Computed values

[r²SCAN+rVV10] β-Si3N4(0001) with 6.0 NH2 and 6.0 NH per nm², band of the N-H stretch of hydrogen-bonded NH2 bonded to Si (one mode per cell) at the reacting site after the step N-HfCl2(NH2)* + NH3 → N-HfCl(NH2)2* + HCl (earlier: HfCl4 binds at N-H and loses Cl as HCl, then NH3 replaces the grafted group's Cl with NH2, releasing HCl), 1.5 nm² cell (remark: such values missed their lab check in r2SCAN+rVV10; the product may have lower forms; rough for a hydrogen-bonded group): fundamental frequency in the Morse oscillator model = 3082 1/cm